Computed values

r²SCAN+rVV10 gives BiIrO3 (C2/c) (remark: the magnetic order is undecided) a magnetic moment of 0.01 μB per atom. r²SCAN+U predicts that monoclinic copper molybdenum oxide (Cu$_2$MoO$_5$) (C2/m) has a magnetic moment of 0.00 μB per atom. r²SCAN+rVV10 predicts that LiV2S4 (F-43m) has a magnetic moment of 0.43 μB per atom. r2SCAN predicts that monoclinic molybdenum nitride (Mo$_3$N$_4$) (C2/m) has a magnetic moment of 0.00 μB per atom. r2SCAN gives monoclinic scandium vanadium tungsten oxide (ScVWO$_7$) (P2$_1$/c) a magnetic moment of 0.00 μB per atom. r2SCAN predicts that cubic lead nickel oxide (Pb$_4$Ni$_4$O$_{13}$) (F$\bar{4}$3m) has a magnetic moment of 0.16 μB per atom. r2SCAN predicts that orthorhombic MgBO$_2$F (Cmc2$_1$) has a magnetic moment of 0.00 μB per atom. r²SCAN+U+rVV10 predicts that monoclinic iron hafnium selenide (Fe$_2$HfSe$_4$) (C2/m) has a magnetic moment of 0.00 μB per atom. r²SCAN+rVV10 predicts that rhombohedral titanium(IV) selenide (R3m) has a magnetic moment of 0.00 μB per atom. r2SCAN predicts that YFeO3 (R3c) has a magnetic moment of 0.00 μB per atom. r2SCAN predicts that rhombohedral K$_6$Sr$_2$Ti$_3$Ru$_4$TeO$_{24}$ (R$\bar{3}$m) has a magnetic moment of 0.00 μB per atom. r2SCAN gives BeMo2CN2 (R3m) a magnetic moment of 0.00 μB per atom. r2SCAN predicts that orthorhombic manganese iron boride (MnFe$_5$B$_3$) (Cmcm) (remark: the magnetic order is undecided) has a magnetic moment of 1.58 μB per atom. r²SCAN+U gives V2(SO4)3 (R-3) a magnetic moment of 0.24 μB per atom. r2SCAN gives monoclinic magnesium manganese rhodium phosphide (MgMn$_2$Rh$_2$P$_4$) (P2$_1$/c) a magnetic moment of 0.00 μB per atom. r2SCAN gives orthorhombic barium magnesium oxide (BaMg$_3$O$_4$) (Aem2) a magnetic moment of 0.00 μB per atom.